DFT results

HSE run on 4H-SiC (P6_3mc, No. 186), pair made of carbon-site oxygen and carbon-site oxygen, 4H polytype, charge +1, spin 1/2, on the hexagonal site of C and the hexagonal site of C, about C1 symmetry, nucleus: C with 4 Si at 1.85 to 1.90 Å, 4.93 Å from the atom with the most spin (remark: this charge is never the stable one) finished: A_iso(¹³C) = 19.9 MHz, dipolar part of the ¹³C hyperfine interaction, (A∥ − A_iso)/2 = 1.03 MHz, spin-up minus spin-down electron count in the atom's Voronoi cell = 0.013 electrons, s-orbital spin population in the atom's PAW sphere = 0.003 electrons, spin-up minus spin-down p occupation in the atom's PAW sphere = 0.005 electrons